DFT results

Ni3Co in #194 by PBEsol+DMFT at 600 K with a fixed double counting, paramagnetic → E_g (DMFT, paramagnetic) 0.0 eV, DMFT mass renormalization 2.37, γ_DMFT per f.u. 88.2 mJ/(mol K²), maximum instantaneous local moment along a single axis (DMFT) 1.74 Bohr magnetons, DMFT long-time local moment along one axis in the paramagnetic state, maximum over sites 1.24 Bohr magnetons
tau7-Al3Fe2Si3 by r2SCAN+DMFT at 600 K with a fixed double counting, paramagnetic → E_g (DMFT, paramagnetic) 0.0 eV, DMFT mass renormalization 1.15, γ_DMFT per f.u. 5.4 mJ/(mol K²), maximum instantaneous local moment along a single axis (DMFT) 1.56 Bohr magnetons, DMFT long-time local moment along one axis in the paramagnetic state, maximum over sites 0.08 Bohr magnetons
RuZnO4 in #13, double counting: following, bands: pbesol, kelvin: 600 by PBEsol+DMFT at 600 K, paramagnetic → E_g (DMFT, paramagnetic) 0.0 eV, DMFT mass renormalization 1.75, γ_DMFT per f.u. 16.5 mJ/(mol K²), DMFT long-time local moment along one axis in the paramagnetic state, maximum over sites 0.83 Bohr magnetons, maximum instantaneous local moment along a single axis (DMFT) 1.86 Bohr magnetons
Ti4SiC3 MAX phase, double counting: fixed, bands: r2scan, kelvin: 600 by r2SCAN+DMFT at 600 K with a fixed double counting, paramagnetic → E_g (DMFT, paramagnetic) 0.0 eV, DMFT mass renormalization 1.10, DMFT local moment m_loc on long timescales 0.06 Bohr magnetons, equal-time local moment from DMFT 1.527 Bohr magnetons
GaNiLa2 in #38, double counting: fixed, bands: r2scan, kelvin: 600 by r2SCAN+DMFT at 600 K with a fixed double counting, paramagnetic → E_g (DMFT, paramagnetic) 0.0 eV, DMFT mass renormalization 1.06, γ_DMFT per f.u. 9.3 mJ/(mol K²), DMFT long-time local moment along one axis in the paramagnetic state, maximum over sites 0.04 Bohr magnetons, maximum instantaneous local moment along a single axis (DMFT) 1.00 Bohr magnetons
Ba2CoSi2O7 in C2/c, double counting: following, bands: pbesol, kelvin: 300 by PBEsol+DMFT at 300 K, paramagnetic → E_g (DMFT, paramagnetic) 5.0 eV, DMFT long-time local moment along one axis in the paramagnetic state, maximum over sites 2.90 Bohr magnetons, maximum instantaneous local moment along a single axis (DMFT) 2.89 Bohr magnetons
Ga3Fe3Ge2 in #2 by PBEsol+DMFT at 600 K with a fixed double counting, paramagnetic → E_g (DMFT, paramagnetic) 0.0 eV, DMFT mass renormalization 2.16, γ_DMFT per f.u. 42.2 mJ/(mol K²), maximum instantaneous local moment along a single axis (DMFT) 2.04 Bohr magnetons, DMFT long-time local moment along one axis in the paramagnetic state, maximum over sites 1.15 Bohr magnetons
Mo2MgO4 in #227, u: 4.0, double counting: following, bands: r2scan, kelvin: 600 by r2SCAN+DMFT at 600 K with U = 4 eV, paramagnetic → E_g (DMFT, paramagnetic) 0.0 eV, DMFT long-time local moment along one axis in the paramagnetic state, maximum over sites 1.51 Bohr magnetons, maximum instantaneous local moment along a single axis (DMFT) 2.19 Bohr magnetons
Co7Fe in #225 by PBEsol+DMFT at 600 K with a fixed double counting, paramagnetic → E_g (DMFT, paramagnetic) 0.0 eV, maximum instantaneous local moment along a single axis (DMFT) 2.44 Bohr magnetons, DMFT long-time local moment along one axis in the paramagnetic state, maximum over sites 1.94 Bohr magnetons
tetrataenite (NiFe) by r2SCAN+DMFT at 600 K with a fixed double counting, paramagnetic → E_g (DMFT, paramagnetic) 0.0 eV, maximum instantaneous local moment along a single axis (DMFT) 2.47 Bohr magnetons, DMFT local moment m_loc on long timescales 2.00 Bohr magnetons
GaFe3Si2 in #191 by r2SCAN+DMFT at 600 K with a fixed double counting, paramagnetic → E_g (DMFT, paramagnetic) 0.0 eV, maximum instantaneous local moment along a single axis (DMFT) 1.87 Bohr magnetons, DMFT local moment m_loc on long timescales 0.95 Bohr magnetons
Ga4Ni9Mn3 in #123 by PBEsol+DMFT at 600 K with a fixed double counting, paramagnetic → E_g (DMFT, paramagnetic) 0.0 eV, maximum instantaneous local moment along a single axis (DMFT) 3.65 Bohr magnetons, DMFT local moment m_loc on long timescales 3.49 Bohr magnetons
Be2Ti3Si3 in #63 by PBEsol+DMFT at 600 K with a fixed double counting, paramagnetic → E_g (DMFT, paramagnetic) 0.0 eV, DMFT mass renormalization 1.15, γ_DMFT per f.u. 6.7 mJ/(mol K²), maximum instantaneous local moment along a single axis (DMFT) 1.66 Bohr magnetons, DMFT long-time local moment along one axis in the paramagnetic state, maximum over sites 0.09 Bohr magnetons
GaTcSc in #74 by PBEsol+DMFT at 600 K with a fixed double counting, paramagnetic → E_g (DMFT, paramagnetic) 0.0 eV, DMFT mass renormalization 1.10, γ_DMFT per f.u. 5.9 mJ/(mol K²), maximum instantaneous local moment along a single axis (DMFT) 1.71 Bohr magnetons, DMFT long-time local moment along one axis in the paramagnetic state, maximum over sites 0.10 Bohr magnetons
Ga6Fe6Zr in #71 by PBEsol+DMFT at 600 K with a fixed double counting, paramagnetic → E_g (DMFT, paramagnetic) 0.0 eV, DMFT mass renormalization 3.87, γ_DMFT per f.u. 261.1 mJ/(mol K²), maximum instantaneous local moment along a single axis (DMFT) 2.19 Bohr magnetons, DMFT long-time local moment along one axis in the paramagnetic state, maximum over sites 1.50 Bohr magnetons
NiLaLi in #63 by PBEsol+DMFT at 600 K with a fixed double counting, paramagnetic → E_g (DMFT, paramagnetic) 0.0 eV, DMFT mass renormalization 1.09, γ_DMFT per f.u. 6.6 mJ/(mol K²), maximum instantaneous local moment along a single axis (DMFT) 1.01 Bohr magnetons, DMFT long-time local moment along one axis in the paramagnetic state, maximum over sites 0.05 Bohr magnetons
Ti2HfN2 in #71 by PBEsol+DMFT at 600 K with a fixed double counting, paramagnetic → E_g (DMFT, paramagnetic) 0.0 eV, DMFT mass renormalization 1.20, γ_DMFT per f.u. 5.7 mJ/(mol K²), equal-time local moment from DMFT 1.526 Bohr magnetons, DMFT local moment m_loc on long timescales 0.10 Bohr magnetons
Ti5Si2C3 in R-3m by PBEsol+DMFT at 600 K with a fixed double counting, paramagnetic → E_g (DMFT, paramagnetic) 0.0 eV, DMFT mass renormalization 1.10, γ_DMFT per f.u. 6.7 mJ/(mol K²), maximum instantaneous local moment along a single axis (DMFT) 1.56 Bohr magnetons, DMFT long-time local moment along one axis in the paramagnetic state, maximum over sites 0.10 Bohr magnetons
Ti3Sb in I4/mcm by PBEsol+DMFT at 600 K with a fixed double counting, paramagnetic → E_g (DMFT, paramagnetic) 0.0 eV, DMFT mass renormalization 1.25, γ_DMFT per f.u. 15.0 mJ/(mol K²), maximum instantaneous local moment along a single axis (DMFT) 1.69 Bohr magnetons, DMFT long-time local moment along one axis in the paramagnetic state, maximum over sites 0.22 Bohr magnetons; vs measured: Ti3Sb (A15, Pm-3n): band gap = 0 eV (a metal, no gap)
IrKO3 in #221, u: 5.3, double counting: following, bands: r2scan, kelvin: 600 by r2SCAN+DMFT at 600 K with U = 5.3 eV, paramagnetic → E_g (DMFT, paramagnetic) 0.0 eV, DMFT mass renormalization 1.35, γ_DMFT per f.u. 19.5 mJ/(mol K²), DMFT long-time local moment along one axis in the paramagnetic state, maximum over sites 0.43 Bohr magnetons, maximum instantaneous local moment along a single axis (DMFT) 1.517 Bohr magnetons
L12 Mn3Ge, double counting: fixed, kelvin: 600 by r2SCAN+DMFT at 600 K with a fixed double counting, paramagnetic → E_g (DMFT, paramagnetic) 0.0 eV, maximum instantaneous local moment along a single axis (DMFT) 3.09 Bohr magnetons; vs measured: Mn3Ge (phase not stated): band gap = 0 eV (a metal, no gap)
Ti3Te2 in #139 by PBEsol+DMFT at 600 K with a fixed double counting, paramagnetic → E_g (DMFT, paramagnetic) 0.0 eV, DMFT mass renormalization 1.28, γ_DMFT per f.u. 13.1 mJ/(mol K²), maximum instantaneous local moment along a single axis (DMFT) 1.69 Bohr magnetons, DMFT long-time local moment along one axis in the paramagnetic state, maximum over sites 0.28 Bohr magnetons
InZn2Ti2 in #83, double counting: fixed, bands: pbesol, kelvin: 600 by PBEsol+DMFT at 600 K with a fixed double counting, paramagnetic → E_g (DMFT, paramagnetic) 0.0 eV, DMFT mass renormalization 1.34, γ_DMFT per f.u. 8.8 mJ/(mol K²), DMFT long-time local moment along one axis in the paramagnetic state, maximum over sites 0.37 Bohr magnetons, maximum instantaneous local moment along a single axis (DMFT) 1.74 Bohr magnetons
Co6ZrYB4 in #47 by r2SCAN+DMFT at 600 K with a fixed double counting, paramagnetic → E_g (DMFT, paramagnetic) 0.0 eV, DMFT mass renormalization 1.20, γ_DMFT per f.u. 16.6 mJ/(mol K²), maximum instantaneous local moment along a single axis (DMFT) 1.39 Bohr magnetons, DMFT long-time local moment along one axis in the paramagnetic state, maximum over sites 0.10 Bohr magnetons
IrRhCa2O6 in #12, u: 1.0, j: 0.1, double counting: fixed, bands: r2scan, kelvin: 600 by r2SCAN+DMFT at 600 K with U = 1 eV, J = 0.1 eV and a fixed double counting, paramagnetic → E_g (DMFT, paramagnetic) 0.0 eV, DMFT mass renormalization 1.01, DMFT long-time local moment along one axis in the paramagnetic state, maximum over sites 0.11 Bohr magnetons, maximum instantaneous local moment along a single axis (DMFT) 1.14 Bohr magnetons
TiAu2 in I4/mmm, double counting: fixed, kelvin: 600 by r2SCAN+DMFT at 600 K with a fixed double counting, paramagnetic → E_g (DMFT, paramagnetic) 0.0 eV, DMFT mass renormalization 1.43
Ti2Fe4O9 in #9, double counting: fixed, bands: pbesol, kelvin: 600 by PBEsol+DMFT at 600 K with a fixed double counting, paramagnetic → E_g (DMFT, paramagnetic) 0.0 eV, DMFT long-time local moment along one axis in the paramagnetic state, maximum over sites 4.17 Bohr magnetons, maximum instantaneous local moment along a single axis (DMFT) 4.23 Bohr magnetons
Sn6Fe6Zr in #191 by r2SCAN+DMFT at 600 K with a fixed double counting, paramagnetic → E_g (DMFT, paramagnetic) 0.0 eV, maximum instantaneous local moment along a single axis (DMFT) 2.25 Bohr magnetons, DMFT local moment m_loc on long timescales 1.66 Bohr magnetons
β-MoGe2 in #139 by PBEsol+DMFT at 600 K with a fixed double counting, paramagnetic → E_g (DMFT, paramagnetic) 0.0 eV, DMFT mass renormalization 1.08, γ_DMFT per f.u. 1.3 mJ/(mol K²), equal-time local moment from DMFT 1.716 Bohr magnetons, DMFT local moment m_loc on long timescales 0.09 Bohr magnetons; vs measured: MoGe2 (phase not stated): band gap = 0 eV (metallic, no gap)
Cu3NdBa2O6 in #123 by r2SCAN+DMFT at 600 K with a fixed double counting, paramagnetic (remark: 4f levels left out; 4f moments left out) → E_g (DMFT, paramagnetic) 0.0 eV, equal-time local moment from DMFT 0.773 Bohr magnetons
FeTiGe in #189 by r2SCAN+DMFT at 600 K with a fixed double counting, paramagnetic → E_g (DMFT, paramagnetic) 0.0 eV, maximum instantaneous local moment along a single axis (DMFT) 1.90 Bohr magnetons, DMFT long-time local moment along one axis in the paramagnetic state, maximum over sites 0.92 Bohr magnetons
C36 Laves phase Co2Ti by r2SCAN+DMFT at 600 K with a fixed double counting, paramagnetic → E_g (DMFT, paramagnetic) 0.0 eV, DMFT mass renormalization 1.37, γ_DMFT per f.u. 14.5 mJ/(mol K²), maximum instantaneous local moment along a single axis (DMFT) 1.60 Bohr magnetons, DMFT long-time local moment along one axis in the paramagnetic state, maximum over sites 0.22 Bohr magnetons